- α-cristobalite SiO2(101) surface with 4.9 F atoms per nm², recoil ejection of SiF from the surface, kick along the outward normal to the group SiF as a whole, which has 3 Si-O bonds to the surface and whose Si lies 1.45 Å below the highest atom, 1.63 nm² cell at 0 K: RPBE on r2SCAN geometries (remark: not checked against measurements) neutral SiF removal energy at frozen geometry 14.74 eV
- D023 InPd3, r2SCAN structure: HSE06 + Boltzmann transport with a constant mean free path (remark: the same calculation in r2SCAN missed its lab check) single-band carrier concentration at 295 K from the absolute value of the mean RH 0.604 ×10²² cm⁻³, μ_Hall/ℓ (T = 295 K, MFP ℓ in nm) 3.45 cm²/(V s)
- Si(100)-(2×1), with one Cl on each dimer atom, reaction HfCl4 → HfCl4 (which only trades Cl with the surface, and is left with no bond to it), 1.18 nm² cell, gas at 10 Pa: transition-state theory on ωB97M-V//r2SCAN+rVV10 (remark: r2SCAN+rVV10 missed its lab check on sticking probabilities) Ea(from adsorbed state, 250 °C) in the Arrhenius rate law 0.81 eV, decadic logarithm of the rate coefficient in s⁻¹ for reaction out of the adsorbed state at 250 °C 3.5, log10 of the site-normalized forward reaction rate in s⁻¹ at 250 °C, treating the reaction as irreversible -5.9
- vapor-phase oxidative addition (OA) step RhCl(PF3)2 + CH3OH → RhH(CH3O)Cl(PF3)2: ωB97X-D3(BJ) atomic charge of Rh in the first reactant from Hirshfeld population analysis 0.13 e, internuclear distance of the reacting O–H bond in the second reactant 0.96 Å, MBO of the reacting O–H bond in reactant 2 0.98, q(O) (Hirshfeld, second reactant) -0.26 e
- I adsorbed on clean RuAl(110), coverage 8.0 nm⁻², 1.00 nm² cell: r2SCAN+rVV10 (remark: r2SCAN+rVV10's magnetism here may be an artefact) mean net atomic charge (Bader) before modification, surface Al that gains 1 added I neighbors 1.72 e, mean Bader charge of surface Al bonded to 1 added I, after modification 2.04 e, pre-modification average Al–Ru back-bond distance (bonds that remain unbroken) at surface Al sites that bind 1 added I 2.574 Å, avg. Al-Ru back bond length, modified surface, intact bonds, surface Al with 1 added I 2.553 Å
- gas-phase reaction Ni(dmap)2 + HF → NiF(dmap) + Hdmap, dmap: 1-dimethylamino-2-propoxo: transition-state theory on PBE0-D3(BJ) (remark: not checked against measurements; the saddle lies below the separated products; a ground state's spin is unsure; the reactants first form a complex; the products need a change of spin; the barrier from the reactants' complex may be much higher) log10 of the pseudo-first-order rate constant in s⁻¹ at 100 Pa of co-reactant and 200 °C 6.5, log10 of the pseudo-first-order rate constant in s⁻¹ at 100 Pa of co-reactant and 300 °C 5.8, log10 of the pseudo-first-order rate constant in s⁻¹ at 100 Pa of co-reactant and 400 °C 5.4
- rutile TiO2–ZrO2 with (100) superlattice ordering, 3 and 3 cation planes in turn, stress-free, space group P2, the ideal rutile cell's axes: PBEsol on r2SCAN+rVV10 geometries (remark: not checked against measurements) site-averaged aa component of the Ti Born effective charge tensor 5.16 e, mean Ti BEC along b 6.09 e, Born effective charge along c averaged over all Ti ions 6.02 e, site-averaged aa component of the Zr Born effective charge tensor 6.38 e, mean Zr BEC along b 5.57 e, Born effective charge along c averaged over all Zr ions 6.48 e
- 4H-SiC (P63mc), P on Si's site next to interstitial O, 4H polytype, charge 0, spin 1/2, on the hexagonal site of Si, about Cs symmetry, nucleus: C with 4 Si at 1.88 to 1.90 Å, 3.52 Å from the atom with the most spin, mean of 2 alike: PBEsol on HSE06 geometries (remark: this charge is never the stable one) ¹³C Fermi contact term a 25.0 MHz, anisotropic ¹³C HFC A_aniso (A∥ = A_iso + 2A_aniso) 0.24 MHz, spin-up minus spin-down electron count in the atom's Voronoi cell 0.006 electrons
- a vacancy of P beside a vacancy of P in the same plane in free-standing monolayer phosphorene: dielectric-dependent range-separated hybrid r2SCAN (remark: such values missed their lab check) E(0/1-) - E_VBM 2.00 eV, E_CBM - E(0/1-) 0.15 eV, (0/-1) transition level referenced to vacuum -3.76 eV
- structurally reorganized variant of NH2- and NH-bearing amorphous Si3N4, recoil ejection of Si from the surface, kick along the outward normal to the Si atom, which has 4 Si-N bonds to the surface and lies 3.29 Å below the highest atom, 1.16 nm² cell at 0 K: r2SCAN molecular dynamics (remark: not checked against measurements; it probably has to squeeze past another atom; a learned potential made the glass; from the kinematics of one elastic head-on hit from behind, so not a sputtering threshold) kinematic minimum of the He ion energy for producing the threshold recoil 42.5 eV, kinematic minimum of the Ne ion energy for producing the threshold recoil 19.1 eV, kinematic minimum of the Ar ion energy for producing the threshold recoil 19.1 eV, kinematic minimum of the Kr ion energy for producing the threshold recoil 24.7 eV, kinematic minimum of the Xe ion energy for producing the threshold recoil 32.0 eV, electron beam energy at the knock-on threshold 199 keV
- hydrogenated amorphous silicon nitride (SiN:H) with 20% H (modelled as Si44N62H26), reaction Si-N + HF → Si-F + H-N of one molecule with one Si-N bond, at one 1.76 Å bond picked as typical, with the attacked Si bonded to 4 N, and the leaving N to 3 Si at angles of 120° and 122° to the bond: r2SCAN+rVV10 (remark: the glass is a bond-switching model; the highest of 2 saddles; rough, as the saddle's unstable mode wasn't resolved; the attacked bond doesn't fully break; a higher saddle may lie on the way) ZPE(TS) − ZPE(free gas) − ZPE(empty glass) 0.09 eV
- Sc adatom on free-standing graphene with a divacancy: RPBE on r2SCAN+rVV10 geometries (remark: the same calculation in r2SCAN+rVV10 missed its lab check) Eb at the lowest-energy site, relative to the free atom (positive = bound) 4.41 eV, transition-state energy for penetration relative to the free atom -3.33 eV, most favourable site energy, adatom on the perfect sheet taken as zero -3.55 eV, energy relative to an adatom on the pristine sheet at the transition state for passing through -2.47 eV
- reaction HfH2Cl2(g) + e⁻ → HfH2Cl(g) + Cl⁻(g): B2GP-PLYP-D3(BJ)//ωB97X-D3(BJ) (remark: not checked against measurements) minimum energy thermochemically required for the reaction at 0 K 2.04 eV
- amorphous InGaZnO4 of low density (5.53 g/cm³): r²SCAN (remark: a learned potential made the glass) high-frequency relative permittivity (ε∞) 3.84, density 5.53 g/cm³
- gaseous Ni(CO)3(PF3), name: tricarbonyl(trifluorophosphine)nickel: binary-encounter-Bethe (BEB) theory on Hartree-Fock orbitals with an ωB97M-V threshold (remark: not checked against measurements; its ionization threshold is unsure; Hartree-Fock's electronic state may differ from DFT's) total electron impact ionisation cross-section at 10 eV 0.156 Å², total electron impact ionisation cross-section at 12 eV 0.438 Å², total electron impact ionisation cross-section at 15 eV 0.936 Å², total electron impact ionisation cross-section at 20 eV 2.30 Å², total electron impact ionisation cross-section at 30 eV 6.75 Å², total electron impact ionisation cross-section at 50 eV 11.9 Å²
- amorphous indium gallium zinc oxide (In:Ga:Zn = 1:4:1 in atomic ratio) with interstitial hydrogen: DD-PBE0 (remark: a learned potential made the glass; not checked against measurements) σ(Em,min) over sites, proton hop to another O, q = +1 0.26 eV